According to r2SCAN+rVV10, the etch reaction ZrF4(s) + NMe3(g) → ZrF4(NMe3)(g) of ZrF<sub>4</sub> (bulk) (C2/c) has a total reaction energy per atom removed of 1.36 eV.
At the RPBE//rev-vdW-DF2 level, CO overlayer on Ti<sub>5</sub>Si<sub>3</sub>(0001) with both Si and Ti exposed (slab cell with a surface area of 1.44 nm²) (remark: not checked against measurements) shows a ΔE<sub>ads</sub> per adsorbate (mean, 2.8 nm^-2, negative = exothermic) of -1.50 eV and a ΔE<sub>ads</sub> per adsorbate (mean, 4.2 nm^-2, negative = exothermic) of -1.24 eV.
At the PBEsol ΔSCF on r2SCAN+rVV10 geometries level, an N atom (in C2H5N; bonded to 2 C, and to 2 Ir of the surface) of the adsorbed product of the step NMe2* → MeN=CH2* + H* (earlier: NMe2 is adsorbed alone) on pristine Ir(111) (at a coverage of 0.98/nm²) (remark: not checked against measurements; the product may have lower forms) shows a core-level N 1s binding-energy shift (relative to N bonded to H and 2 C in gaseous HNMe2, after adding the adsorbate-free surface's work function) of -0.53 eV.
According to PBEsol, the band of the Si-O stretch of OH bonded to Si (mixed with the motion of the slab's own bonds; bend of OH bonded to Si; the lower in wavenumber of 2 such; one mode per cell) at the reacting site after the step O-HfI3* + H → O-HfI2* + HI (earlier: HfI4 binds at O-H and loses I as HI) on (101) surface of α-cristobalite SiO<sub>2</sub> with 4.9 Q³ silanols/nm² (1.6 nm² per periodic cell) (remark: not checked against measurements; the product may have lower forms; less sure, as it couples to atoms that were held) has a per-cell infrared absorption intensity for light polarized normal to the surface of 24 km/mol.
At the r2SCAN level, O interstitial near the Si(111) interface with SiO<sub>2</sub> (0.6 Å into Si, measured from interface 1, 2 Si bonds (q = 0), 2 Si bonds (q = -2)) (remark: one site in one model; one charge is only metastable; its rebonding leaves an atom further out short of a bond; its depth differs with its charge; the same calculation in HSE06 missed its lab check) shows a -1/-2 trap level above the silicon valence band edge of 0.99 eV.
According to PBEsol, polar orthorhombic (Pca21) ZrO<sub>2</sub> with Sc on 3.12% of the cation sites and V on 3.12% of the cation sites (stress-free boundary conditions, one quasirandom Zr<sub>30</sub>ScVO<sub>64</sub> simulation cell, whole-cell polarization switching that swaps polar and spacer layers) (remark: not checked against measurements) has a switching barrier E<sub>b</sub> of 29.5 meV per formula unit, an end-point energy difference of the switching path (final minus initial) at fixed dopant arrangement of -0.8 meV per formula unit and a P<sub>s</sub> = ΔP/2 along the c axis of 50.1 μC/cm².
At the CCSD(T)//ωB97X-D3(BJ) level, the gas-phase dissociative electron attachment e⁻ + Fe(CO)2(NO) → Fe(CO)2 + NO⁻ (remark: not checked against measurements; some of this molecule's thresholds have a large triples correction; spin-contaminated) shows a 0 K thermochemical threshold energy of 2.03 eV.
At the r2SCAN+rVV10 level, a lone Ta adatom on 3% biaxially compressed Cu(110) (remark: this method missed its lab check on metal adatoms; the adatom is metastable, as it's lower once it enters or rearranges the surface; the adatom is partly embedded, or the surface buckles under it) shows an E<sub>b</sub> of the adatom relative to the free atom (negative = bound) of -5.647 eV.
According to DD-RSH-CAM, a P dopant on an Y site (P<sub>Y</sub>) in rhombohedral yttrium oxyfluoride (No. 166) (remark: the host's gap may be too wide) has a charge-state transition level (0/2-) referenced to the VBM of 6.46 eV and a charge-state transition level (0/2-) under the CBM of 2.06 eV.
According to optB88-vdW//rev-vdW-DF2, bond scission in (CH3)2NNH2* to give N(CH3)2* and NH2* on Mo(110) with a pre-existing PF3 adlayer of density 3.6 nm⁻² (1.12 nm² cell) (remark: the same calculation in rev-vdW-DF2 missed its lab check on clean surfaces' barriers; any barrier to entering the layer is left out) has a transition-state energy referenced to the vapour-phase reactant of -1.93 eV.
According to RPBE//r2SCAN+rVV10, the ligand transfer F* + TiCl4 → Cl* + TiFCl3, which hands Cl to a top Y atom (originally bonded to 3 O and 3 F) on fluorinated bixbyite Y<sub>2</sub>O<sub>3</sub>(111) with 3.1 F/nm² (1.94 nm² slab cell) (remark: r2SCAN+rVV10 missed its lab check on barriers; the ligand ends on another atom; the reagent may bind far more strongly at the surface's O; the saddle covers only part of the step) has a highest overall barrier between any state and a later state, with the desorption step counted of 0.98 eV.
At the r2SCAN+rVV10 level, the band of the Al-O stretch of OH bonded to Al and In (mixed with the Al-O stretch of O bonded to Al and two Zn; one mode per cell) at the reacting site after the step O-H* + O-AlCl2* → (O)2AlCl* + HCl (earlier: AlCl3 monomer binds at O-H and loses Cl as HCl) on a-InGaZnO<sub>4</sub> with 6.9 surface OH sites per nm² (1.2 nm² per periodic cell) (remark: such values missed their lab check in r2SCAN+rVV10; one small patch, and a learned potential made the glass; other bonds also changed, which the equation doesn't show; the product may have lower forms) shows a harmonic vibrational wavenumber ν̃ of 710 cm-1 and a ν̃_harm with H replaced by ²H of 705 cm-1.
According to HSE06, anion-substituted WZ ZnO ([S] = 8.33% of anions) (fully relaxed Zn<sub>48</sub>O<sub>44</sub>S<sub>4</sub> supercell, single-domain) (remark: not checked against measurements) has an elastic constant C<sub>11</sub> of 199 GPa, an elastic constant C<sub>12</sub> of 111 GPa, an elastic constant C<sub>13</sub> of 97 GPa, an elastic constant C<sub>33</sub> of 212 GPa and an elastic constant C<sub>44</sub> of 41 GPa.
At the optB86b-vdW on r2SCAN geometries level, Ga migration by the vacancy mechanism in MoC (P-6m2) (on C's site, paired with a vacancy of C) (remark: not checked against measurements; activation energies built on it missed their lab check) shows a barrier to migration parallel to the (001) plane of 2.25 eV, an upper bound on the 3D migration barrier of 5.00 eV and a highest transition-state energy among the impurity hops, referenced to the ground-state impurity–vacancy complex of 1.64 eV.
At the PW6B95-D3(BJ)//ωB97X-D3(BJ) level, the post-abstraction complex for WCl<sub>6</sub> + GeH<sub>3</sub> → WCl<sub>5</sub> + GeH<sub>3</sub>Cl (gas phase) (spin doublet) (remark: not checked against measurements; strong spin-orbit coupling is left out) shows a relative enthalpy at 298 K (vs. separated reactants) of -217.4 kJ mol⁻¹.
According to HSE06+rVV10 on r2SCAN+rVV10 geometries, one Zn adatom on unsupported monolayer 1H-MoS<sub>2</sub> with both S sites of one vertical column occupied by O (as adsorbed, periodic sheet model with 81 atoms) has an energy of the highest occupied state referenced to the atom-side vacuum level of -5.73 eV and an E<sub>LUMO</sub> − E<sub>vac</sub> (atom side) of -4.41 eV.